copper in Fm3̄m, interstitial H paired with Ag substituting for Cu, supercell of 108 sites, pair distance 3.12 Å, 3 shared host neighbours, H with 6 neighbouring Cu by r2SCAN meta-GGA → shortest H-Cu interatomic distance 1.82 angstrom